Calculated properties

PBEsol+D3 predicts that SnSrNa2I6 (R3) has a calculated smallest direct gap of 2.980 eV.